Simulation summary

When a Si dangling bond (backed by three C) with added OH near the interface of Al2O3 on 4H-SiC(0001) (distance from interface 1 0.9 Å, within 4H-SiC, (0001) Si-face in contact with Al2O3) is calculated with r²SCAN (remark: one site in one model; the site was built around H, so may be tight; a lower structure may be missing; the passivant also bonds to other atoms; its depth differs with its charge; not checked against measurements), the binding energy (positive if bound) relative to a free OH radical (charge 0 before and after) is 5.09 eV, the binding energy (positive if bound) relative to a free OH radical (Fermi level at the VBM of 4H-SiC) is 3.94 eV, the binding energy (positive if bound) relative to a free OH radical (Fermi level at mid-gap of 4H-SiC) is 5.09 eV and the binding energy (positive if bound) relative to a free OH radical (Fermi level at the CBM of 4H-SiC) is 4.61 eV.